Computed values

When a sheet of SnPtS2Se2 in C2/m (1 layer) is calculated with r²SCAN+rVV10, the electron affinity (EA) is 4.84 eV.
When a slab cut parallel to the (11$\bar{2}$0) plane of SrBaO$_2$ (about 8 Å thick ({110} on the underlying cubic axes), with Ca for the outermost Ba) is calculated with HSE06@PBE, the computed bandgap is 3.27 eV.
When thortveitite-type yttrium disilicate (1 1 0) (5.4 Å film) is calculated with GGA-PBE, the electron affinity (EA) is 2.42 eV.
We ran GGA-PBE on AlGaCu$_2$O$_4$ in Pnnm (remark: doubtful: it includes the strain energy of another functional's geometry) and found that its ΔH$_f$ is -1.64 eV/atom.